Within r²SCAN, InRh$_{2}$La (P6$_{3}$/mmc) is found to have an intensity reflection coefficient at 450 nm of 54 %, an intensity reflection coefficient at 550 nm of 59 %, an intensity reflection coefficient at 633 nm of 57 % and an intensity reflection coefficient at 650 nm of 56 %.
Within r²SCAN, In$_{6}$Ag$_{6}$Ca (Immm) is found to have an intensity reflection coefficient at 450 nm of 71 %, an intensity reflection coefficient at 550 nm of 73 %, an intensity reflection coefficient at 633 nm of 75 % and an intensity reflection coefficient at 650 nm of 75 %.
Within r²SCAN, Mg2AlSi2 (P4/mbm) is found to have an intensity reflection coefficient at 450 nm of 68 %, an intensity reflection coefficient at 550 nm of 60 %, an intensity reflection coefficient at 633 nm of 50 % and an intensity reflection coefficient at 650 nm of 49 %.
HfSc$_{4}$As$_{5}$ (Immm) was studied in r²SCAN, where its intensity reflection coefficient at 450 nm equals 41 %, its intensity reflection coefficient at 550 nm equals 42 %, its intensity reflection coefficient at 633 nm equals 39 % and its intensity reflection coefficient at 650 nm equals 38 %.